Compound	Space group	Method	Result
CaNb2Ir2	I4/mmm	HSE06	DOS near E_F (about ±0.4 eV) 0.394 states/eV per atom
monoclinic ordered Hf₀.₇₅Zr₀.₂₅O₂	Pm	r2SCAN	average distance from Hf to its 9 nearest neighbors 2.257 Å; average distance from Zr to its 9 nearest neighbors 2.268 Å